Computed values

When W5MoAl2 [P-4m2] is calculated with WC, the calculated VBM–CBM gap is 0.00 eV.
We ran GGA-PBEsol on monoclinic GeSe2O6 [P21/c, monoclinic] (+0.5% (100) biaxial strain) and found that its volume is 14.1 Å³/atom.
We ran r²SCAN on monoclinic Al3GaN4 [Cm, monoclinic] and found that its volume is 10.6 Å³/atom.
We ran HSE on rhombohedral Ge5SSeTe3 [R3m, rhombohedral] and found that its calculated smallest valence-to-conduction band gap at the same k-point is 1.200 eV.
We ran HSE on CuAl6Si2 [P-62m] and found that its calculated VBM–CBM gap is 0.00 eV.
We ran MACE-MPA-0 (machine-learned potential) on V2IrCu [P4/mmm] and found that its single-crystal elastic constant C44 is 114.3 GPa, its VRH Poisson's ratio is 0.317, its polycrystalline longitudinal sound velocity is 5.062 km/s, its polycrystalline shear wave velocity is 2.618 km/s and its θ_D from elastic constants is 366.8 K.
We ran TM on LaZnHfAs3 [P21/m] (remark: doubtful: it includes the strain energy of another functional's geometry) and found that its E_form is -0.96 eV/atom.
When hexagonal rubidium phosphide [P63/mmc, hexagonal] is calculated with r²SCAN, the volume is 40.6 Å³/atom.